DFT results

Mo1 Nb1 S4 (No. 164), As at the S position (site 4 of 4), x_As = 4.17%
functional: r2SCAN+D3(BJ)
remark: doubtful
density of states within about 0.4 eV of the Fermi energy: 0.436 states/eV per atom